Formula	Symmetry	System	Theory	Remark	Isotropic hyperfine parameter a for ²⁷Al [MHz]	²⁷Al anisotropic hyperfine constant b (A∥ = a + 2b) [MHz]
aluminium nitride	-	Ti_Al-Hf_Al pair, charge -1, spin 3/2, about C1 symmetry, nucleus: Al with 4 N at 1.80 to 1.91 Å, 3.2 Å from the atom with the most spin	PBEsol on HSE06 geometries	the ground state is unsure; the isotropic part lacks core polarization	18.5	1.03
α-Al2O3	R-3c	Mg on Al's site next to N on O's site, charge -1, spin 1/2, about C1 symmetry, nucleus: Al with 5 O at 1.88 to 1.97 Å and 1 N at 1.96 Å, 1.96 Å from the atom with the most spin	PBEsol on HSE06 geometries	the isotropic part lacks core polarization	-13.5	1.43